Simulation summary

Al2NiFe (Fm-3m) / DFT (PBEsol) / average DOS within approximately ±0.4 eV of the Fermi level 0.564 states/eV per atom / highest spin moment of any atom 0.011 μ_B